HSE06 on r²SCAN geometries predicts that the antiphase domain boundary on (110) in silicon carbide (SiC) (F-43m) (after lateral sliding from ideal registry, at −3% strain along the plane normal, accounting for work done against the constant load) (remark: not checked against measurements) has a planar fault energy of 2317 mJ/m².
PBEsol on r²SCAN geometries gives the coherent twin boundary on (111) in GaP (F-43m) (a rotation twin, under 3% tensile strain along the plane's normal, counting the work against that constant stress) (remark: not checked against measurements) a planar fault energy of 10.7 mJ/m².